DFT results

We ran ωB97M-V//ωB97X-D3(BJ) on gaseous Sn(vinyl) (name: vinyltin) and found that its Sn 5p character of the vertically ionized orbital is 96 % and its r_rms of the orbital vacated on vertical ionisation is 1.9 Å.
When gaseous SnCp (name: (cyclopentadienyl)tin) is calculated with ωB97M-V//ωB97X-D3(BJ), the Sn 5p character of the vertically ionized orbital is 86 %, the C 2p character of the vertically ionized orbital is 12 % and the r_rms of the orbital vacated on vertical ionisation is 2.1 Å.
When gaseous Sn(vinyl)3 (name: trivinyltin) is calculated with ωB97M-V//ωB97X-D3(BJ), the Sn 5p character of the vertically ionized orbital is 57 %, the C 2p character of the vertically ionized orbital is 22 %, the Sn 5s character of the vertically ionized orbital is 13 % and the r_rms of the orbital vacated on vertical ionisation is 2.1 Å.
We ran ωB97M-V//ωB97X-D3(BJ) on gaseous SnH(NH2) (name: amidohydridotin) and found that its Sn 5p character of the vertically ionized orbital is 47 %, its Sn 5s character of the vertically ionized orbital is 25 %, its H 1s character of the vertically ionized orbital is 22 % and its r_rms of the orbital vacated on vertical ionisation is 1.8 Å.
When gaseous SnMe2(tBu) (name: (tert-butyl)dimethyltin) is calculated with ωB97M-V//ωB97X-D3(BJ), the Sn 5p character of the vertically ionized orbital is 61 %, the C 2p character of the vertically ionized orbital is 16 %, the Sn 5s character of the vertically ionized orbital is 12 %, the H 1s character of the vertically ionized orbital is 7 % and the r_rms of the orbital vacated on vertical ionisation is 2.0 Å.